crystal & space group & system & theory & remark & result & measured \\
\hline
trigonal CaBi2O6 & P-31m, no. 162 & +0.5% biaxial strain in the (10-10) plane & mBJ & - & electron band mass 0.57 m_0 & - \\
rhombohedral KLi2LaI6 & R3, no. 146 & - & HSE06+BSE & doubtful & Eb^exc of the direct-exciton ground state 1.148 eV; first bright exciton energy EX 3.796 eV; index of refraction at 589 nm (excitons included) 2.116 & - \\
tetragonal Ni3P & - & +2.4% uniaxial strain along [001] & LDA & - & DOS within ~0.4 eV of EF 0.642 states/eV per atom & - \\
orthorhombic Fe7Ni & Cmmm, no. 65 & - & vdW-DF-C09 & doubtful: it includes the strain energy of another functional's geometry & E_f 0.01 eV per atom & - \\
tetragonal In2BAl2P5 & I-4m2, no. 119 & - & r²SCAN & - & electron band mass 0.38 m_0 & - \\
trigonal GaAl2N2As & P3m1, no. 156 & - & LDA & - & DOS within ~0.4 eV of EF 0.134 states/eV per atom & - \\
trigonal BaBe2ZnB2O6F2 & P-3, no. 147 & - & r²SCAN & - & volume per atom 10.1 Å³/atom & - \\
Co4PtAl5 & P4/mmm & -0.8% biaxial strain in the (001) plane & SevenNet-l3i5 (machine-learned potential) & - & energy difference ΔE with respect to the unstrained lattice 0.848 meV per atom; mean biaxial stress (tension positive) -1.373 GPa & - \\
tetragonal HfWN & P4/nmm, no. 129 & - & HSE06 & - & DOS within ~0.2 eV of EF 0.355 states/eV per atom; GH 162.5 GPa; VRH Young's modulus 410.5 GPa; elastic stiffness c11 522.3 GPa; elastic stiffness c12 165.9 GPa; elastic stiffness c13 183.1 GPa & - \\
tetragonal FeIrPt6 & I4/mmm, no. 139 & +2% biaxial strain in the (001) plane & LDA & - & volume per atom 14.4 Å³/atom & - \\
triclinic Cd2SnPbP3Sb & P1, no. 1 & - & r²SCAN & - & E_f -0.05 eV per atom & - \\
orthorhombic PbBF5 & Pmn21, no. 31 & - & r²SCAN & - & E_f -2.89 eV per atom & - \\
Mg2ScTiIr2Zn2 & P-4m2 & on the lattice of Mg2TiVIr2Zn2 & r²SCAN & - & mean nearest-neighbour distance 2.644 Å; average of the 8 shortest interatomic distances from the Sc site 2.719 Å & - \\
triclinic ZnSnGePAs & P1, no. 1 & -2% biaxial strain in the (001) plane & LDA & - & calculated electronic band gap 0.00 eV & - \\
tetragonal RuPt3 & P4/nmm, no. 129 & at 10 GPa & PET-OMAD-S (machine-learned potential) & - & volume per atom 14.1 Å³/atom & - \\
Ni2In3 & P-3m1 & -2.4% uniaxial strain along [0001] & PBEsol+DMFT & - & maximum long-time d-shell magnetic moment in the paramagnetic phase 0.043 Bohr magnetons; highest instantaneous on-site magnetic moment of the d electrons 0.952 Bohr magnetons; mass enhancement m*/m 1.214 & - \\
C8H7NS2 & P21 & - & HISS & - & calculated direct gap Eg,dir 2.857 eV & - \\
rhombohedral TlRhS2 & R3m, no. 160 & - & r²SCAN & - & GH 28.13 GPa; VRH Young's modulus 74.69 GPa; elastic stiffness c11 135.4 GPa; elastic stiffness c12 54.76 GPa; elastic stiffness c13 46.87 GPa; elastic stiffness c33 94.69 GPa & - \\
chalcopyrite AgAlSe2 & I-42d, no. 122 & +0.8% uniaxial strain along [110] & r²SCAN & - & strong optical absorption onset E_onset at 10 μm⁻¹ 3.290 eV; optical reflectivity at a wavelength of 589 nm 21.78 %; RI at 589 nm 2.746; extinction coefficient at 589 nm 0.104; RI at 193 nm 2.472; extinction coefficient at 193 nm 1.633 & unstrained AgAlSe2 (chalcopyrite, I-42d): refractive index = 2.47 \\
rhombohedral CdS & R3m, no. 160 & - & HSE06 & - & calculated electronic band gap 2.17 eV & CdS (wurtzite, P63mc): band gap = 2.45 eV \\
tetragonal MgHfYAg & P4mm, no. 99 & on the lattice of MgHfZrAg & revTPSS & - & calculated electronic band gap 0.00 eV & - \\
monoclinic Cs2SnBrCl3I2 & Cm, no. 8 & - & r²SCAN & doubtful & hole eff. mass (directional harmonic avg.) 1.002 m_0 & - \\
ilmenite-type ZnSiO3 & R-3, no. 148 & +2.4% uniaxial strain along [0001] & rigid-ion Morse (force field) & - & energy difference ΔE with respect to the unstrained lattice 5.554 meV per atom; axial stress under uniaxial loading (tensile positive) 8.090 GPa & - \\
K2InGaSb2 & Cm & - & PBEsol & - & bulk elastic modulus 23 GPa & - \\